Calculated properties

formula  system  method  remark  initial-state part of the Mo 3d5/2 shift (relative to Mo bonded to 2 O and 2 Cl in gaseous MoO2Cl2) [eV]
aminated monoclinic HfO2(001), with 3.8 bridging NH2 and 3.8 bridging OH per nm²  Mo atom (in ClMoO2; bonded to 2 O and Cl, and to N and O of the surface) of the adsorbed product of the step N-H* + MoO2Cl2 → N-MoO2Cl* + HCl, coverage 0.95 per nm²  r²SCAN ΔSCF on r²SCAN+rVV10 geometries  not checked against measurements; the surface is metastable, as it has a lower form; the product may have lower forms; less sure for a transition metal in a compound  -1.32